DFT results

atomic N adsorbed on Si-terminated CoSi2(111) precovered with 16.1 Si per nm², 1.12 nm² cell / RPBE//rev-vdW-DF2 (remark: the same calculation in rev-vdW-DF2 missed its lab check on clean surfaces; the surface itself rearranges) / energy of formation from NH$_{3}$(g) and H$_{2}$(g) 1.57 eV / adsorption energy relative to that on the clean surface (positive = destabilized) -0.20 eV
gas-phase dissociation MoMeF2 → MoMeF + F / ωB97M-V//ωB97X-D3(BJ) (remark: not checked against measurements) / bond cleavage energy at 0 K 5.46 eV
clean copper (111) surface, reaction C4H9S* + NH3 → BuSH + NH2* at a full inhibitor layer of butanethiol (bound by BuSH → C4H9S* + ½ H2; 6.1 per nm²), 1.48 nm² cell / optB88-vdW//r2SCAN+rVV10 (remark: r2SCAN+rVV10 missed its lab check on layers' densities and losses) / reaction energy from the separated reactants to the adsorbed products 1.47 eV / reaction energy from the separated reactants to the separated products 2.37 eV / E$_{des}$ of the gaseous product 0.90 eV
dissociation of adsorbed HCN into adsorbed CH and N on W(110) / r2SCAN+rVV10//rev-vdW-DF2 (remark: not checked against measurements) / reaction energy E$_{rxn}$, non-interacting separate adsorbates -0.92 eV
the reaction CHCCCHCHC* → CCHCHC* + CHC* on Ir(211) / r2SCAN+rVV10//rev-vdW-DF2 (remark: not checked against measurements) / reaction energy E$_{rxn}$, non-interacting separate adsorbates -0.60 eV
atomic H adsorbed on amorphous SiO2 with 4.1 Si-CH3 per nm², coverage 0.69 per nm² / r2SCAN+rVV10 (remark: not checked against measurements; one small patch, and a learned potential made the glass; at best metastable, as a reacted form is lower in r2SCAN+rVV10) / binding energy to the surface (negative if bound) -0.09 eV / adsorption energy referenced to half a gas-phase H$_{2}$ molecule 2.24 eV
SrTiO$_{3}$ (perovskite), (001) film at 0% biaxial strain, space group Cc / PBEsol (remark: not checked against measurements; its symmetry isn't settled) / lowest non-acoustic phonon frequency at the gamma point (20-atom cell, LO-TO splitting omitted) 26 cm⁻¹ / frequency of the highest zone-center optical mode (20 atoms per cell, no LO/TO splitting) 822 cm⁻¹
complexation of [Ge(OH)$_{4}$] by Cl⁻ in water that consumes H⁺ and yields [GeCl(OH)$_{3}$] plus H$_{2}$O / ωB97M-V/SMD//B3LYP-D4 with no outer waters and a literature proton hydration energy (remark: not checked against measurements, and ωB97M-V/SMD's mean absolute error on binding constants is 8.1 log units) / logarithmic equilibrium constant log K at 25 °C 2.9 / standard-state reaction Gibbs free energy (25 °C) -16.6 kJ mol⁻¹
α-aluminium oxide (R-3c), complex of carbon on the oxygen site and the hydrogen interstitial, charge -1, C1 symmetry / HSE06 at r2SCAN's lattice / C–H bond length at the defect 1.082 angstrom
amorphous In-Ga-Zn oxide (In:Ga:Zn = 1:3:2), Ga atom (neighbours O at 1.81, 1.85 and 1.87 Å; H at 1.84 Å; nearest metal Zn at 2.83 Å; 1.79 Å from the defect) at an O vacancy holding one H (charge 0; as H on metal; the missing O was bonded to 2 Ga and 1 Zn; nearest metals Ga at 1.8 Å, Ga at 1.9 Å, Zn at 2.6 Å, Ga at 3.5 Å and Zn at 3.6 Å) / LAK on r2SCAN geometries (remark: a learned potential made the glass; this form is never the stable one in HSE06) / s-projected atomic spin population (PAW sphere) 0.041 electrons / l = 1 projected spin population in the atom's PAW augmentation sphere 0.046 electrons / n$_{d}$↑ − n$_{d}$↓ in the atom's PAW sphere 0.009 electrons
Ru(dmpd)2 adsorbed on Ru(0001) precovered with 10.1 H per nm², 1.59 nm² cell, dmpd: 2,4-dimethylpentadienyl / rev-vdW-DF2 (remark: this method missed its lab check on clean surfaces; the search may have missed a lower arrangement of the layer) / ΔE$_{ads}$ (negative for stable adsorption) -0.70 eV / adsorption energy relative to that on the clean surface (positive = destabilized) 0.41 eV
freestanding HfO$_{2}$ membrane with (001) faces and 4 cation layers, derived from the monoclinic P21/c polymorph, in-plane lattice relaxed, with areas as cut, bare / r2SCAN+rVV10 (remark: not checked against measurements; the film left that phase as it relaxed, and what it became depends on the search; the k-mesh can miss a band edge) / ionization energy averaged over both surfaces 8.52 eV / electron affinity averaged over both surfaces 3.34 eV / theoretical energy gap (counting any surface states) 5.18 eV
amorphous InGaZnO4 of low density (5.53 g/cm³), O atom (bonded to 1 In and 2 Ga; to 2 In and 2 Ga without the defect; 3.96 Å from the defect) at interstitial H (charge -1; as H on metal; nearest metals Zn at 1.7 Å, Ga at 1.8 Å, Zn at 2.2 Å, Ga at 2.9 Å and Ga at 3.1 Å) / r2SCAN (remark: not checked against measurements; a learned potential made the glass; usually not the lowest form at this charge; without the cell's charged background, about 0.2 eV higher per unit of positive charge; with the core hole its sign may differ) / initial-state O 1s core-level binding energy shift relative to the O average in the defect-free film -0.51 eV / initial-state chemical shift of the O 1s XPS binding energy from the same atom's defect-free value -0.17 eV
polar orthorhombic (Pca2_1) HfO$_{2}$, La on 3.12% of cation sites, Gd on 3.12% of cation sites, compensating O vacancies on 1.56% of O sites, stress-free, one quasi-random Hf30LaGdO63 cell, uniform polarization reversal through the tetragonal structure / r2SCAN (remark: the same calculation in r2SCAN+rVV10 missed its lab check; the tetragonal structure is distorted; real films switch at far lower fields) / intrinsic E$_{c}$ from the steepest slope of the path (forward) 16.4 MV/cm / intrinsic coercive field from max. dE/dP along the path, backward switching 12.1 MV/cm
otherwise clean Si0.5Ge0.5(001)-2×1, strained to the lattice of Si (−2.0%), reaction SiH2Cl* → SiHCl* + H* (decomposition of an adsorbed fragment; the group's H moves to a surface Si atom that is two bonds from its site, and its Si atom bonds to a surface Ge atom that is two bonds from its site) at the two atoms of one dimer (Si-SiH2Cl and Si-Cl), 2.36 nm² cell / r2SCAN+rVV10 (remark: a state with two lone dangling bonds may have a lower, spin-polarized form; one random arrangement of the alloy) / zero-point vibrational energy (ZPVE) correction to the reaction energy 0.00 eV
one added water molecule (whole or as two hydroxyls) in amorphous Ga-Zn oxide (Ga:Zn = 2:1), at a site beside a void where it rests at charge 0 as two hydroxyls, with O bonded to Ga at 1.87 Å, Zn at 2.06 Å, and O bonded to Ga at 1.88 Å, Zn at 2.05 Å / r2SCAN (remark: a learned potential made the glass; not checked against measurements, and a related check on crystals missed; one site in one model) / reaction energy for dissociation of the molecule into two hydroxyls -0.16 eV
zinc- and hafnium-codoped wurtzite GaN, with 25% and 25% of cation sites occupied, respectively, stress-free, one quasi-random Ga24Zn12Hf12N48 cell, single domain / LDA (remark: the same calculation in r2SCAN+rVV10 missed its lab check) / piezoelectric strain constant d$_{33}$ 25.4 pm/V / piezoelectric strain constant d$_{31}$ -9.2 pm/V / piezoelectric strain constant d$_{15}$ -4.1 pm/V / thin-film piezoelectric coefficient d33,f along c, substrate-clamped 13.66 pm/V
gas-phase reaction SiHCl3 → SiHCl2 + Cl / ωB97M-V//PBE0-D3(BJ) in PySCF (remark: not checked against measurements) / ΔH$_{r}$(T = 298 K) 467.3 kJ mol⁻¹
amorphous Si$_{3}$N$_{4}$, surface groups: 4.3 NH$_{2}$/nm² + 4.3 NH/nm², reaction N-H* + RuCp2 → N-Ru(C5H5)* + CpH (RuCp2 = bis(cyclopentadienyl)ruthenium) at a full inhibitor layer of butanal (bound by butanal → C4H8O*; 0.9 per nm²), 1.16 nm² cell / HSE06-D3(BJ)//r2SCAN+rVV10 (remark: not checked against measurements; its edge-sharing tetrahedra may be unusually reactive; one patch of a glass that a learned potential made; the slab has a lower form) / apparent barrier (transition state vs. separated reactants) 1.70 eV / reaction barrier from the adsorbed state 2.69 eV / TS energy on the inhibited surface relative to that on the uninhibited surface, each at its best site -0.16 eV / reaction energy from the separated reactants to the adsorbed products 0.97 eV / reaction energy from the separated reactants to the separated products 2.07 eV
bixbyite indium sesquioxide, lithium interstitial, charge +1, no free-carrier scattering / HSE06 (partly with r2SCAN force constants) + T-matrix and Boltzmann transport (remark: the same calculation in r2SCAN missed its lab check on dopants that give free carriers; the defect's scattering is probably a little low) / lattice thermal conductivity (LTC) with 1 × 10^17 defects/cm^3 at T = 300 K 12.8 W/m·K / phononic thermal conductivity at 300 K with 1 × 10¹⁸ defects per cubic centimeter 12.7 W/m·K / lattice thermal conductivity at 300 K for a defect concentration of 1 × 10¹⁹ cm⁻³ 12.7 W/m·K / lattice contribution to the thermal conductivity at 300 K with 1 × 10²⁰ defects per cm³ 12.0 W/m·K / phononic thermal conductivity at 300 K with 1 × 10²¹ defects per cubic centimetre 9.20 W/m·K
the gas-phase dissociative ionization e⁻ + GaH2(OH) → GaH(OH)⁺ + H + 2 e⁻ / CCSD(T)//ωB97X-D3(BJ) (remark: not checked against measurements) / thermodynamic threshold (T = 0 K) 10.66 eV
4H-silicon carbide (P6$_{3}$mc), 4H polytype / r2SCAN / unit-cell parameter a 3.076 angstrom / c-axis lattice parameter 10.071 angstrom [expt.: a = 3.073, c = 10.115 Å (4H)]
monoclinic (P21/c) Hf0.5Zr0.5O2 with Y on 12.5% of the cation sites and compensating vacancies on 3.12% of the O sites, clamped to the polar phase's (001) plane at -2% biaxial strain, in its own lowest orientation, one quasi-random Hf14Zr14Y4O62 cell / PBEsol (remark: not checked against measurements) / average low-frequency dielectric constant at constant strain 18.2 / static ε$_{zz}$ at fixed strain, z along the film normal, the long axis along z and the twofold axis normal to z 16.2 / average high-frequency dielectric constant ε$_{∞}$ 5.00 / lowest principal static κ at fixed strain 16.0 / middle eigenvalue of the static dielectric tensor at fixed strain 18.7 / ε$_{max}$^S (static, largest principal value) 19.9
adsorbed HCN on ε-TaN(10-11) (N termination) / optB88-vdW//rev-vdW-DF2 (remark: the same calculation in rev-vdW-DF2 missed its lab check on binding energies) / harmonic-oscillator adsorption free energy at 10 Pa, 200 °C -1.97 eV / harmonic-oscillator adsorption free energy at 10 Pa, 300 °C -1.71 eV / harmonic-oscillator adsorption free energy at 10 Pa, 400 °C -1.45 eV